Simulation summary

Crystal & Space group & System & Method & Cell volume per atom [Å3/atom] \\
\hline
W4S7Te & P3m1 & -3% uniaxial strain along [11-20] & GFN1-xTB (tight binding) & 16.9 \\
AgCuAl$_3$ & R3m, No. 160 & - & MACE-MPA-0 (machine-learned potential) & 15.7 \\